compound & space group & system & theory & result \\
\hline
NiZr2 & I4/mmm, #139 & (103) slab & r2SCAN meta-GGA & work function 3.92 eV \\
CuHfRbSe3 & Cmcm, #63 & temperature: 300 & r2SCAN meta-GGA & r2SCAN BTE lattice thermal conductivity along c at room temperature 1.84 W/(m·K) \\